When surface-bound AlCl on the Al-terminated (001) plane of theta-phase CuAl2 (1.46 nm² cell) is calculated with rev-vdW-DF2 (remark: lies above a mixture of thinner and denser layers in rev-vdW-DF2), the φ (coverage 5.5 nm⁻²) is 4.92 eV and the φ (coverage 6.8 nm⁻²) is 5.53 eV. When a surface Zr atom (bonded to 6 O, and to I of the adsorbate; 1.3 Å below the adsorbate-free surface's top heavy atom; one of 3 alike) beside reacted SiH2I2 (split into H2ISi (on O and Zr) and I (on Zr)) on bare, unpassivated (-111) surface of the monoclinic polymorph of ZrO2 (coverage 0.75 per nm²) is calculated with r2SCAN ΔSCF on r2SCAN+rVV10 geometries (remark: its lab check passed, but had no case like this; other products may be lower; less sure for a transition metal in a compound), the Zr 3d5/2 binding energy shift relative to the substrate peak is -0.04 eV, the Zr 3d5/2 BE shift from the substrate line (initial-state part only) is 0.06 eV and the final-state contribution to the Zr 3d5/2 core-level shift relative to the substrate peak is -0.10 eV.